Computed values

According to r2SCAN, Ti12SiO4N12 (space group I-43m) has an E$_{form}$ of -2.1 eV atom⁻¹.
At the r2SCAN+rVV10 level, the cesium cadmium sulfide Cs$_{2}$Cd$_{3}$S$_{4}$ (space group P4$_{2}$/mcm) shows an E$_{form}$ of -1.0 eV atom⁻¹.
According to r2SCAN+rVV10, Ba3In2O5Cl2 (space group I4/mmm) has an E$_{form}$ of -2.6 eV atom⁻¹.
According to r2SCANh, Ba$_{3}$Si$_{2}$Te$_{2}$ (space group P2/c) has an E$_{form}$ of -1.3 eV atom⁻¹.
According to OFR2, MnCo$_{3}$Ga$_{4}$ intermetallic (space group Im$\bar{3}$m) has an E$_{form}$ of -0.2 eV atom⁻¹.
According to r2SCAN, Tl$_{2}$Ga$_{2}$Se$_{3}$S (space group Fmm2) has an E$_{form}$ of -0.7 eV atom⁻¹.
According to r2SCAN, Au9Ti24N16 (space group Cm) has an E$_{form}$ of -1.4 eV atom⁻¹.
According to r2SCAN, TaIr$_{7}$ intermetallic (space group P$\bar{6}$m2) has an E$_{form}$ of -0.3 eV atom⁻¹.
According to r2SCAN, the cobalt manganese telluride CoMnTe$_{2}$ (space group P$\bar{3}$m1) has an E$_{form}$ of -0.3 eV atom⁻¹.
According to r2SCAN, the strontium magnesium nitride SrMg$_{2}$N$_{2}$ (space group C2/m) has an E$_{form}$ of -0.9 eV atom⁻¹.
According to r2SCAN+rVV10, the terbium silver antimonide Tb$_{5}$Ag$_{2}$Sb (space group Pna2$_{1}$) has an E$_{form}$ of -0.5 eV atom⁻¹.
According to r2SCAN, TmZrGa$_{4}$ intermetallic (space group Imm2) has an E$_{form}$ of -0.7 eV atom⁻¹.
According to r2SCAN, Ru15Os16IrSi32 (space group Im-3m) has an E$_{form}$ of -0.5 eV atom⁻¹.
At the r2SCAN+rVV10 level, NaSr$_{3}$GaAs$_{2}$Te$_{2}$ (space group P2$_{1}$/c) shows an E$_{form}$ of -1.4 eV atom⁻¹.
According to r2SCAN+rVV10, Li$_{2}$SrAl$_{2}$O$_{2}$N$_{2}$ (space group P4$_{2}$/m) has an E$_{form}$ of -2.1 eV atom⁻¹.
At the r2SCAN level, NiRh3O8 (space group Pmmm) shows an E$_{form}$ of -0.9 eV atom⁻¹.